r2SCAN+rVV10 gives orthorhombic barium gallium plutonium sulfide (Ba<sub>2</sub>GaPuS<sub>5</sub>) in #36 a heat of formation of -1.96 eV/atom.
r2SCAN predicts that tetragonal Ti<sub>4</sub>MnCu<sub>3</sub> intermetallic in #123 has a heat of formation of -0.11 eV/atom.
r2SCAN predicts that CaRhAl11 in C2/m has a heat of formation of -0.27 eV/atom.
r2SCAN+rVV10 predicts that tetragonal Ba(O<sub>2</sub>)<sub>5</sub> in #123 has a heat of formation of -0.45 eV/atom.
r2SCAN gives NiPd3 in Cmcm a heat of formation of 0.01 eV/atom.
r2SCAN predicts that trigonal MnRh<sub>3</sub>Al<sub>2</sub> intermetallic in #164 has a heat of formation of -0.97 eV/atom.
r2SCAN+rVV10 predicts that monoclinic thallium silver iodide (TlAgI<sub>3</sub>) in #11 has a heat of formation of -0.33 eV/atom.
r2SCAN+rVV10 gives monoclinic potassium aluminum bromide (KAl<sub>2</sub>Br<sub>7</sub>) in #14 a heat of formation of -1.43 eV/atom.
r2SCAN gives orthorhombic HfTiMn intermetallic in #38 a heat of formation of -0.07 eV/atom.
r2SCAN+rVV10 predicts that tetragonal Rb<sub>2</sub>PbI<sub>2</sub>F<sub>2</sub> in #139 has a heat of formation of -2.04 eV/atom.
r2SCAN gives monoclinic actinium manganese scandium sulfide (Ac<sub>2</sub>MnScS<sub>6</sub>) in #14 a heat of formation of -2.06 eV/atom.
r2SCAN+rVV10 gives tetragonal ordered InI<sub>0.8</sub>Cl<sub>0.2</sub> in #79 a heat of formation of -0.57 eV/atom.
r2SCAN+rVV10 gives triclinic C<sub>6</sub>H<sub>16</sub>N<sub>2</sub>O<sub>10</sub>Te<sub>2</sub>V<sub>2</sub> in #2 a heat of formation of -0.84 eV/atom.
r2SCAN predicts that monoclinic sodium lithium hafnium selenide (Na<sub>3</sub>LiHf<sub>2</sub>Se<sub>6</sub>) in #12 has a heat of formation of -1.54 eV/atom.
r2SCAN gives orthorhombic BaPdAl<sub>4</sub> intermetallic in #63 a heat of formation of -0.38 eV/atom.
r2SCAN predicts that triclinic KEu(SeO<sub>4</sub>)<sub>2</sub> in #2 has a heat of formation of -1.55 eV/atom.